Ru₄FeGa₅ in P4/mmm, No. 123 by DFT-PBEsol → electronic density of states near the Fermi level (within about 0.2 eV) 0.912 states/eV per atom, max. atomic spin moment ms 1.224 μB